| Crystal | Symmetry | Case | Theory | Remark | Result |
|---|---|---|---|---|---|
| MoPt2 | Immm | +2% biaxial strain in the (010) plane, other dimensions held | r2SCAN meta-GGA | - | mean distance to the nearest neighbour 2.765 Å; shortest distance from Mo to its first shell of neighbours 2.790 Å; longest distance from Mo to its first shell of neighbours 2.860 Å |
| Ba2LaSbO6 | Fm-3m | constrained to the Ba2DySbO6 lattice | DFT (PBEsol) | - | mean distance to the nearest neighbour 2.190 Å; mean distance from the La site to its 6 nearest neighbours 2.252 Å |
| K2NiH4 | I4/mmm | on the lattice of Rb2NiH4 | r2SCAN meta-GGA | - | mean distance to the nearest neighbour 1.932 Å; mean distance from the K site to its 8 nearest neighbours 2.933 Å |
| CaMoF6 | R-3m | on the lattice of SrMoF6 | r2SCAN meta-GGA | - | mean distance to the nearest neighbour 2.049 Å; mean distance from the Ca site to its 12 nearest neighbours 2.737 Å |
| Nb2Se5 | Pmmn | constrained to the V2Se5 lattice | r²SCAN+D3(BJ) | - | mean distance to the nearest neighbour 2.467 Å; mean distance from the Nb site to its 5 nearest neighbours 2.536 Å |
| FeNi5 | Cmmm | +4.5% strain along the [001] axis, no transverse cell relaxation | DFT (PBEsol) | - | mean distance to the nearest neighbour 2.444 Å; shortest distance from Fe to its first shell of neighbours 2.438 Å; longest distance from Fe to its first shell of neighbours 2.520 Å |
| RbAsS3 | Immm | constrained to the CsAsS3 lattice | HSE06 hybrid DFT | - | mean distance to the nearest neighbour 2.452 Å; mean distance from the Rb site to its 18 nearest neighbours 4.155 Å |
| NaGaBi | C2/m | - | r2SCAN meta-GGA | doubtful: the cell may not be fully relaxed | mean distance to the nearest neighbour 2.826 Å; shortest distance from Bi to its first shell of neighbours 2.826 Å; longest distance from Bi to its first shell of neighbours 3.289 Å |
| HfZr2Pd4As4 | Pm | +2.25% uniaxial strain along [001], other dimensions held | r2SCAN meta-GGA | - | mean distance to the nearest neighbour 2.593 Å; shortest distance from Hf to its first shell of neighbours 2.755 Å; longest distance from Hf to its first shell of neighbours 3.246 Å |
| Ca2CrP3 | P-1 | -3% biaxial strain in (001), no Poisson relaxation | r2SCAN meta-GGA | - | mean distance to the nearest neighbour 2.396 Å; shortest distance from Cr to its first shell of neighbours 2.174 Å; longest distance from Cr to its first shell of neighbours 2.211 Å |
| TiVGe | I4/mmm | strained +6.75% in shear between [100] and [001] | r2SCAN meta-GGA | - | mean distance to the nearest neighbour 2.561 Å; shortest distance from Ge to its first shell of neighbours 2.554 Å; longest distance from Ge to its first shell of neighbours 2.659 Å |
| zirconium pentatelluride (ZrTe5) | Cmcm | -3% biaxial strain in (001), no Poisson relaxation | r²SCAN+D3(BJ) | - | mean distance to the nearest neighbour 2.872 Å; shortest distance from Te to its first shell of neighbours 2.772 Å; longest distance from Te to its first shell of neighbours 3.542 Å |